Computed values

Crystal	Space group	System	Functional	Remark	Result
ordered Hf0.5Zr0.5O2	Pc, no. 7	Sb on the Hf site (Sb_Hf), polar orthorhombic phase, Hf and Zr in alternate (001) planes, charge -2, spin 1/2, about C1 symmetry, nucleus: O with 1 Hf at 2.01 Å and 2 Zr at 2.08 to 2.17 Å, 2.17 Å from the atom with the most spin	r2SCAN on HSE06 geometries	this charge is never the stable one; a lower, rearranged state exists	¹⁷O quadrupole coupling constant 0.52 MHz; Voronoi atomic spin population ρ 0.065 electrons
chlorine incorporated in place of oxygen in an amorphous oxide of In, Ga and Zn in the atomic ratio 4:1:1	-	O site, original bond lengths 1.96 Å (Zn) and 2.09, 2.14, 2.20 Å (In), Fermi energy at the CBM, relative to ½Cl2 and ½O2	r2SCAN	a learned potential made the glass; not checked against measurements; one site in one model; includes a lasting rearrangement of the glass	formation energy at charge +1 1.54 eV
near-interface C dangling bond (three C–Si back bonds) in polar-face 4H-SiC/SiO2 after F addition	-	1.0 Å into the 4H-SiC from its (000-1) carbon-face interface with SiO2 (interface 2)	r2SCAN	one site in one model; the site was built around H, so may be tight; a lower structure may be missing; not checked against measurements	passivation energy (negative if exothermic) relative to molecular F2, for EF at the 4H-SiC mid-gap -3.00 eV; passivation reaction energy (negative if exothermic) from HF, releasing 1/2 H2 (Fermi level at mid-gap of 4H-SiC) -0.18 eV
methylated a-SiO2 slab modeling SiOCH, bearing 2.8 Si-CH3 groups and 1.4 OH groups per nm²	-	SiH3Cl adsorbed, 1.45 nm² supercell	r2SCAN+rVV10	one patch of a glass that a learned potential made; the slab may have a lower form	nearest-neighbour distance from the molecule's Cl to surface H 2.37 angstrom; net QTAIM (Bader) charge of the adsorbed species 0.03 e
B5 Ca2 Os3	C2, no. 5	r²SCAN geometry, b < c < a setting	r2SCAN + spin-orbit coupling + Boltzmann transport with a constant mean free path	not checked against measurements	[ρ(B) − ρ(0)]/ρ(0) (orbital, B ⊥ J, mean of three axes, Bλ = 100 T nm) 0.85 %; [ρ(B) − ρ(0)]/ρ(0) (orbital, B ⊥ J, mean of three axes, Bλ = 1000 T nm) 24 %; longitudinal orbital magnetoresistance Δρ/ρ at Bℓ = 100 T nm, averaged over three axes 0.69 %; longitudinal orbital magnetoresistance Δρ/ρ at Bℓ = 1000 T nm, averaged over three axes 25 %
amorphous mixed oxide of indium, gallium and zinc in the atomic proportions 3:1:1	-	O atom (bonded to 4 In; 3.16 Å from the defect) at an O vacancy (charge +2; the missing O was bonded to 1 In and 3 Zn; nearest metals Zn at 2.2 Å, Zn at 2.6 Å, In at 2.7 Å, Zn at 2.7 Å and Zn at 3.3 Å)	r2SCAN	not checked against measurements; a learned potential made the glass; without the cell's charged background, about 0.2 eV higher per unit of positive charge; with the core hole its sign may differ	O 1s binding energy shift without final-state effects, relative to the O average in the defect-free film 0.05 eV; ΔEB(O 1s, initial state) with respect to the same site in the defect-free cell -0.12 eV
adlayer of MoCp on Mo(111)	-	surface cell area 1.55 nm²	RPBE//rev-vdW-DF2	not checked against measurements	mean energy of formation per adsorbate from Mo(s), CH4(g) and H2(g) at 4.5 per nm² 6.35 eV
silicon–tin neutral-atom pair in isolation	-	pair energy minus the sum of the isolated-atom energies, lowest state found	scalar-relativistic PBE0	not checked against measurements	V(r = 0.25 Å) 7533.1 eV; V(r = 0.3 Å) 5016.9 eV; V(r = 0.35 Å) 3488.0 eV; V(r = 0.4 Å) 2456.1 eV; V(r = 0.5 Å) 1308.3 eV; V(r = 0.6 Å) 766.2 eV
amorphous InGaZnO4 generated with a cooling rate of 270 K/ps	-	O atom (bonded to 2 In and 2 Zn at 2.00 to 2.18 Å), quenched structure 5, no defects	LAK on r2SCAN geometries	such values missed their lab check; a learned potential made the glass	nuclear quadrupole coupling constant C_Q of ¹⁷O 1.65 MHz
Zr-N scission by HF at an oxidized Zr nitride surface (aqueous, cluster model Zr(OH)3-NH2)	-	explicit solvation by 3 further H2O, 1 mol dm⁻³ etchant, mechanism in which the metal first coordinates the new ligand	PBE0-D3(BJ)/SMD//B3LYP-D4	this method missed its lab check; the metal has fewer neighbors than in many solids, so may react far more easily than its film; the metal may hold too few waters; ωB97M-V's barriers on metals are below measured ones	overall free-energy barrier ΔG‡ (25 °C, largest climb from the reactants or any earlier minimum) 44.8 kJ mol⁻¹; decadic logarithm of the Eyring–Polanyi rate per bond in s⁻¹ at 25 °C with etchant at 1 mol dm⁻³ 4.9
vitreous Y2O3	-	reaction Y-O + H2O → Y-OH + H-O of one molecule with one Y-O bond, at one 3.91 Å bond chosen for a low-lying TS, where the attacked Y has 5 O neighbors and the leaving O has 3 Y, at 81°, 89° and 136° to the bond	r2SCAN on r2SCAN+rVV10 geometries	the same calculation in r2SCAN+rVV10 missed its lab check on reaction energies; a learned potential made the glass; other bonds change too; the search is unsure in glasses with a metal; the molecule falls apart with no barrier; the attacked bond doesn't fully break; counted from a lower form of the glass	overall reaction energy from the free gas molecule and guest-free glass to the product (negative if downhill) -1.00 eV
the reaction SiCl3N(CH3)2* → SiCl2N(CH3)2* + Cl* on Ru/Si-terminated CsCl-type RuSi(110)	-	-	harmonic transition-state theory on rev-vdW-DF2	this method missed its lab check on barriers	log10 of the forward rate constant in s⁻¹ at 200 °C 3.6; log10 of the forward rate constant in s⁻¹ at 300 °C 5.1; log10 of the forward rate constant in s⁻¹ at 400 °C 6.1; log10(k_rev/s⁻¹) at 300 °C, per site at unit coverages -1.6; log10 of the reactive sticking coefficient at 300 °C -6.3
Al1 N2 Ti1	I41/amd, no. 141	interstitial H atom (H_i), energetically most favorable site, gaseous H2 as the H reservoir	r2SCAN+rVV10 on rescaled r2SCAN geometries	not checked against measurements	dissolution energy neglecting zero-point vibrations 2.53 eV; dissolution energy with r2SCAN zero-point correction 2.67 eV
monoclinic Ga2O3	-	pair made of C on the O site and a missing O atom (C_O–V_O), charge +1, spin 1/2, on the O site with 3 Ga at a mean 1.91 Å and the O site with 4 Ga at a mean 2.01 Å, about Cs symmetry, nucleus: Ga with 4 O at 1.82 to 1.86 Å, 4.47 Å from the atom with the most spin, mean of 2 alike	r2SCAN on HSE06 geometries	this charge is never the stable one; the isotropic part lacks core polarization; in a test radical the isotropic part was over 25% off the all-electron value	A_iso(⁶⁹Ga) 24.5 MHz; Ga-69 dipolar hyperfine constant A_dip (A∥ = A_iso + 2A_dip) 1.71 MHz
P substituting for Ti at the coherent interface of C54 TiSi2(001) with O-terminated α-quartz SiO2(0001)	-	one solute atom per 0.59 nm², matched at 1:1 surface cells, rotated by 0.1°, SiO2 strained by -2.9% and -3.4%, with a the shortest axis and c the longest	r2SCAN	not checked against measurements; an idealized interface, with no sites tried inside the SiO2; the solute relaxes over 1 Å off that site	segregation energy at the most stable site, relative to a substitutional site in bulk TiSi2 (negative = favorable segregation) -2.66 eV
decomposition of adsorbed Al(acac)Cl2 to adsorbed AlCl2 and an adsorbed acetylacetonate ligand on the Al/Co-terminated (110) surface of CoAl	-	acac: acetylacetonate	optB88-vdW//rev-vdW-DF2	the same calculation in rev-vdW-DF2 missed its lab check	reaction barrier measured from the adsorbed reactant 0.86 eV; transition-state energy relative to the gas-phase reactant -1.14 eV
ferroelectric o-phase (Pca21) Hf0.5Zr0.5O2 (001) layer between two grounded W (110) contacts	-	8 cation planes thick, ordered alloy, at -1% biaxial strain, bcc W strained to fit the film, abrupt single-domain model, polarization counted from cubic fluorite, at the interface that the polarization points away from	r2SCAN+rVV10	not checked against measurements	O(film)–W(electrode) contacts per unit interface area 19.3 per nm²; closest O(film)···W(electrode) contact 2.07 angstrom; average O–W contact length (O in the film, W in the electrode) 2.17 angstrom; Zr(film)–W(electrode) contacts per unit interface area 14.2 per nm²; closest Zr(film)···W(electrode) contact 2.95 angstrom; average Zr–W contact length (Zr in the film, W in the electrode) 3.42 angstrom
bare W(110)	-	reaction Hf(NMe2)4 → C8H23HfN4* + H* (by C-H scission; Hf(NMe2)4 = tetrakis(dimethylamido)hafnium) at a full inhibitor layer of butanal (bound by butanal → C4H7O* + ½ H2; 4.0 per nm²), less one molecule per cell,, 1.48 nm² cell	optB88-vdW//r2SCAN+rVV10	not checked against measurements	transition-state level, with the zero of energy at the separated reactants -0.38 eV; activation barrier relative to the adsorbed state 0.92 eV; transition-state destabilization by the inhibitor (positive if raised), inhibited minus uninhibited surface at their respective best sites 2.54 eV; reaction energy from the separated reactants to the adsorbed products -1.24 eV
a-Al2O3/SnO(001) heterostructure	-	Al atom (bonded to 5 O at 1.80 to 1.94 Å; 5.2 Å into the amorphous Al2O3 from the interface) in a stack	r2SCAN ΔSCF on HSE06+D3(BJ) geometries	atoms' shifts narrowly missed their lab check; one small model of the interface; the frozen core made Al's shifts 12% off in test molecules	ΔBE(Al 2p) vs. the amorphous Al2O3 interior mean 0.33 eV
tetragonal ZrO2:Ge (P42/nmc, Ge at 12.5% of cations)	-	zero pressure, one Zr28Ge4O64 SQS	HSE06	not checked against measurements; the tetragonal cell is distorted, and is tetragonal only on average	one third of the trace of the optical dielectric tensor 4.60
the Σ17 (223)[1-10] symmetric tilt grain boundary in fluorite CoSi2	-	-	r2SCAN	may include another fault beside the boundary; a lower structure may exist; may depend on the cell's size; the boundary is a wide layer	distance from the center of the largest interstitial hole to the nearest nucleus 2.31 angstrom
monoclinic HfO2	-	Mo on the Hf site (Mo_Hf), spin-polarized, total moment 2 μB at charge state 0 and 3 μB at charge state -1	r2SCAN + one-dimensional multiphonon theory with HSE06 coupling	such values missed their lab check badly, and real capture can be far faster	direct NMP electron capture cross section, 300 K, charge state 0 1.2e-15 cm²
Sn-doped m-Hf0.5Zr0.5O2 (P21/c), 12.5 cat% Sn	-	zero pressure, one Hf14Zr14Sn4O64 SQS	LDA	not checked against measurements	shortest axis of the pseudocubic unit cell 5.066 angstrom; intermediate edge length of the pseudocubic cell 5.152 angstrom; pseudocubic long-axis length 5.238 angstrom
HCl on unpassivated InAs(110)	-	molecular adsorption, coverage 0.64 nm⁻²	ωB97M-V//r2SCAN+rVV10	the same calculation in r2SCAN+rVV10 missed its lab check	adsorption energy (negative if bound) -0.43 eV
rhombohedral BaTiO3	-	B on the O site (B_O), optimal growth conditions for doping, B at -0.75 eV and O at -4.62 eV on a chemical-potential scale where the pure elements are 0	r2SCAN with HSE06 band edges	not converged with the cell's size; not checked against measurements	formation energy at the VBM for charge state -2 11.39 eV
RhF6 (solid)	-	molecular crystal, space group Pnma, 4 formula units per primitive cell, hypothetical packing copied from the Ir analogue	PBE0-D4//rev-vdW-DF2	the same calculation in rev-vdW-DF2 missed its lab check on differences between like compounds; melting and decomposition are ignored	decimal logarithm of the saturated vapour pressure in Pa at -150 °C -1.6; decimal logarithm of the saturated vapour pressure in Pa at -100 °C 2.7; decimal logarithm of the saturated vapour pressure in Pa at -50 °C 5.0; decimal logarithm of the saturated vapour pressure in Pa at 25 °C 6.9; T_subl at p_sat = 1 Torr 165 K
amorphous MoO3 with 4.1 OH/nm² (model of the native oxide on Mo)	-	reaction hexyne → C6H10* (in which its C bonds to the surface's O; hexyne = 3-hexyne), 1.46 nm² surface unit cell, gas-phase pressure of 10 Pa	transition-state theory on r2SCAN+rVV10	this method missed its lab check on sticking probabilities; one patch of a glass that a learned potential made; the path was followed in a higher electronic state; with estimated vibrations	base-10 logarithm of the Arrhenius A factor for reaction from the adsorbed precursor state in s⁻¹ at 250 °C 11.9; log k (base 10, k in s⁻¹) for the surface reaction from the adsorbed state at 250 °C 1.2
H-capped silicon (100)-(2×1) surface, one H on each atom of the dimers	-	reaction Si-H* + Hf(NMe2)4 → Si-NMe2* + HfH(NMe2)3 (Hf(NMe2)4 = tetrakis(dimethylamido)hafnium) at a full inhibitor layer of butylphosphonic acid (bound by BuPO3H2 + H* → PC4H10O3* + H2; 5.1 per nm²), less one molecule per cell,, 1.18 nm² surface unit cell, gas-phase pressure of 10 Pa	transition-state theory on r2SCAN+rVV10	not checked against measurements; a structure isn't fully relaxed; a surface atom is drawn up, over an unknown barrier; from a constrained structure, not a true saddle; other bonds change too; with estimated vibrations	base-10 logarithm of the Arrhenius A factor for reaction from the adsorbed precursor state in s⁻¹ at 250 °C 9.2; log k (base 10, k in s⁻¹) for the surface reaction from the adsorbed state at 250 °C -34.0
CH3CH2CH2CH(a) → CH3CH2CH2C(a) + H(a) on the Si-terminated (110) face of Mo3Si	-	-	RPBE//rev-vdW-DF2	not checked against measurements	energy change of the surface reaction, each species adsorbed on its own 0.35 eV
C	Fd-3m, no. 227	substitutional As on the C site at the (111) intrinsic stacking fault, in the q = +1 charge state	r2SCAN (VASP)	-	Bader charge on As at the site closest to the fault plane 1.6 e; minimum As–C separation for the site nearest the fault plane 1.774 angstrom; off-center displacement of As at the site closest to the fault plane 0.01 angstrom; net atomic charge of As from Bader analysis, far from the fault 1.6 e; distance from As to its nearest C neighbor in the bulk-like region far from the fault 1.767 angstrom; off-center displacement of As far from the fault 0.00 angstrom
hydroxylated w-ZnO(0001) with a bridging OH coverage of 5.6 nm⁻²	-	surface O atom (bonded to H and Zn, and to W of the adsorbate; 0.8 Å above the adsorbate-free surface's top heavy atom) beside the adsorbed product of the step O-H* + WF6 → O-WF5* + HF, coverage 0.92 × 10¹⁴ cm⁻²	r2SCAN ΔSCF on r2SCAN+rVV10 geometries	its lab check passed, but had no case like this; the slab has an unscreened polarization field; the product may have lower forms; less sure, as electrons probably drifted into a level that the hole pulls down	O 1s XPS shift due to final-state effects, measured from the substrate's own peak 1.23 eV
OH⁻ attack on Si(SiH3)3–F (molecular model of silicon after a halogen etch) in water with rupture of the Si–F bond	-	explicit solvation by 6 further H2O, 1 mol dm⁻³ etchant, by an associative mechanism	ωB97M-V/C-PCM//B3LYP-D4	this method missed its lab check; rough, as its top isn't a saddle	overall free-energy barrier ΔG‡ (25 °C, largest climb from the reactants or any earlier minimum) 20.9 kJ mol⁻¹; decadic logarithm of the Eyring–Polanyi rate per bond in s⁻¹ at 25 °C with etchant at 1 mol dm⁻³ 9.1